Within HSE, In<sub>2</sub>PN (Pmc2<sub>1</sub>, no. 26) (remark: doubtful: it includes the strain energy of another functional's geometry) is found to have a formation energy referenced to the P63mc phases of InN and InP of 110.5 meV per atom.